Simulation summary

r2SCAN, of the electrons alone, at long wavelengths run on LiYMgMoO6 (P21) finished: index of refraction (n) = 2.070, refractive index anisotropy (Δn) = 0.078